We ran HSE06 on GaMg$_{4}$SiSn$_{2}$Sr$_{4}$ (Pm) and found that its N(E) within ~0.4 eV of E$_{F}$ is 0.220 states/eV per atom.

We ran r²SCAN on a (100)-oriented BeHgS$_{2}$ surface (Pmn2$_{1}$) (t$_{film}$ = 5.5 Å) and found that its calculated direct gap E$_{g}$,dir is 2.467 eV.

When a mercury-for-sodium substitution (HgNa) (site 2 of 2) in Br$_{6}$CaNa$_{2}$Sn (R3) (1 out of 6) is calculated with revM06, the calculated electronic gap between occupied and empty levels is 2.553 eV, the net spin magnetic moment per cell is 1 μB and the maximum local spin moment is 0.458 μB.

When an yttrium-for-molybdenum substitution (YMo) in tetragonal strontium molybdate(VI) (with 25% yttrium) is calculated with PBEsol+SOC, the net spin magnetic moment per cell is 2.998 μB, the maximum local spin moment is 0.624 μB and the largest single-atom μ$_{orb}$ (magnitude) is 0.006 μB.